With DFT-r2SCAN, we obtain for substitutional S_Ti at the coincidence-site interface of C54-structure TiSi2(001) with wurtzite-structure AlN(000-1) terminated by N (energetically preferred site, 0.79 nm² of interface per solute atom, supercell of 4:9 surface unit cells, rotated 0.1°, strain on AlN 2.5% and 1.9%, cell setting with a shortest and c longest) (remark: an idealized interface, with no sites tried inside the AlN) a shortest S-Si distance from the solute of 2.18 Å, a shortest S-Ti distance from the solute of 2.45 Å, a shortest S-Al distance from the solute of 2.88 Å, a shortest S-N distance from the solute of 2.94 Å, a Bader charge of the S solute of -1.48 e and a Voronoi volume of the S solute of 16.0 Å³.
Calculations on the reaction HCl(g) → HCl(surface, split or whole) on α-quartz SiO2(10-10) with 7.6 vicinal silanols per nm², after adsorbing 6.1 HCl per nm² (1.31 nm^2 surface supercell) with RPBE//r2SCAN+rVV10 (remark: not checked against measurements) yield a mean reaction energy (from zero up to this coverage) of -0.01 eV and a mean reaction energy (from 4.6 per nm² up to this coverage) of 0.04 eV.
Calculations on the wet-etch reaction in which aqueous OH⁻ breaks the Si-Si bond of silicon modeled as a SiH(SiH3)2-SiH3 cluster (plus 2 explicit H2O, etchant conc. 1 M, proceeding associatively) with PBE0-D3(BJ)/SMD//B3LYP-D4 (remark: this method missed its lab check) yield a Gibbs energy of the product complex relative to the separated reactants (25 °C) of -42.0 kJ/mol.
With HSE06 on r2SCAN geometries, we obtain for an O atom (bonded to 2 Ga and 1 Zn; 3.82 Å from the defect) at interstitial H (charge +1; as a hydroxyl; nearest metals Zn at 2.3 Å, Zn at 2.4 Å, Zn at 2.4 Å, Zn at 2.6 Å and Ga at 3.6 Å) in amorphous Ga-Zn mixed oxide with a molar Ga-to-Zn ratio of 1:1 (remark: such values missed their lab check; a learned potential made the glass) a quadrupole coupling C_Q of ¹⁷O of 5.32 MHz.
With HSE06 on r2SCAN geometries, we obtain for Zn2SnO4 (P4122) with 25% W substitution for Sn (3.1×10²¹ cm⁻³) (periodic neutral impurities, r2SCAN lattice of the undoped host, spin-orbit coupling neglected) (remark: not checked against measurements) a share of the conduction band edge on W of 4.3 % and a spin splitting of the conduction band edge (minority minus majority) of 0.012 eV.
With r2SCAN ΔSCF, we obtain for C on O's site next to Cl on O's site in monoclinic ZrO2 [P21/c] (charge +3, on the O site with 3 Zr at 2.05 to 2.16 Å, atom: Zr with 5 O at 2.04 to 2.21 Å, 1 Cl at 2.45 Å and 1 C at 2.52 Å, 2.2 Å from the defect) (remark: such values missed their lab check, which had only other elements) a core-level Zr 3d binding-energy shift (relative to the perfect crystal) of 0.16 eV, an initial-state part of the Zr 3d shift (relative to the perfect crystal) of 0.55 eV and a final-state (screening) part of the Zr 3d shift (relative to the perfect crystal) of -0.39 eV.
With HISS, we obtain for fluorine interstitial (F_i) in a-In-Ga-Zn-O with In:Ga:Zn = 2:1:2 (remark: a learned potential made the glass; not checked against measurements; a lower hop is often missed; one hop doesn't show how mobile it is) a standard deviation over sites of the lowest single-hop barrier (charge -1, F moves to another place) of 0.53 eV.
Calculations on vacancy-assisted bismuth migration in tantalum carbide [#225] (occupying the Ta lattice site, associated with a missing Ta atom) with optB86b-vdW on r2SCAN geometries (remark: not checked against measurements) yield a solute-vacancy binding energy (positive if they attract) of 0.12 eV.